Si: silicon with 3 Si removed, in charge state −2, structure d2e148
functional: PBEsol
energy from the start: -1.75 eV

Ge: germanium with 1 As added and 2 Ge removed, in charge state +1, structure 2c0437
functional: PBEsol
energy from the start: -0.18 eV

TiN: the TiN(001) surface with 2 Al added and 1 N removed, structure 2fc3dc
functional: r2SCAN
energy from the start: -0.65 eV

ZrO2: monoclinic ZrO2 with 2 Al and 1 O added, and 2 Zr removed, in charge state −1, structure 7861b8
functional: PBEsol
energy from the start: -0.51 eV